compound & space group & theory & shear modulus G [GPa] & tensile modulus [GPa] & transverse contraction ratio & ρ [g/cm3] & bulk modulus [GPa] & universal elastic anisotropy index \\
\hline
SrV(PO4)2 & No. 12 & r2SCAN+U & 52.6 & 128 & 0.22 & 3.59 & 67.7 & 0.72 \\
Mg14CdZnO16 & No. 47 & r2SCAN & 119 & 288 & 0.21 & 4.17 & 166 & 0.16 \\
Au2AsP2 & No. 12 & r2SCAN & 33.9 & 90.2 & 0.33 & 8.78 & 86.0 & 1.8 \\
MnZn2Al & No. 123 & r2SCAN & 66.3 & 164 & 0.24 & 6.38 & 104 & 0.40 \\
Hf4FeCo3 & No. 139 & r2SCAN & 84.0 & 213 & 0.27 & 12.4 & 154 & 0.04 \\
HfRhP & No. 62 & r2SCAN & 109 & 281 & 0.29 & 11.6 & 219 & 0.21 \\
Nd2CoGe2 & C2/m & r2SCAN & 48.1 & 117 & 0.22 & 7.47 & 68.6 & 0.48 \\
Ti2Cr3Mn & No. 166 & r2SCAN & 83.1 & 217 & 0.31 & 6.46 & 186 & 0.14 \\
Y2CSe & No. 166 & r2SCAN & 73.2 & 178 & 0.21 & 5.52 & 103 & 0.12 \\
Mg3ZnAl3Ge2 & P-62m & r2SCAN & 36.9 & 94.5 & 0.28 & 3.77 & 72.0 & 0.55 \\
Y4SiSbTe2 & P2/m & r2SCAN+rVV10 & 42.0 & 104 & 0.24 & 5.57 & 66.2 & 0.86 \\
Ba7Fe7F34 & C2/m & r2SCAN+U & 25.1 & 65.7 & 0.31 & 4.54 & 57.0 & 0.16 \\